First-principles data

Q: What does r2SCAN with a full core hole give for an O atom (neighbours Zn at 2.09 Å (which has 5 O), Ga at 2.11 Å (5 O), In at 2.14 Å (5 O), In at 2.18 Å (5 O)) in amorphous InGaZnO₄ (defect-free, quenched sample 2, 1 eV broadening, energy scale calibrated to ZnO's measured peak) (remark: not checked against measurements; a learned potential made the glass)?
A: The peak cross-section of the O K-edge absorption (1st of 5 peaks) is 0.91 Mb, the peak cross-section of the O K-edge absorption (2nd of 5 peaks) is 0.93 Mb, the peak cross-section of the O K-edge absorption (3rd of 5 peaks) is 0.79 Mb, the peak cross-section of the O K-edge absorption (4th of 5 peaks) is 0.69 Mb and the peak cross-section of the O K-edge absorption (5th of 5 peaks) is 0.43 Mb.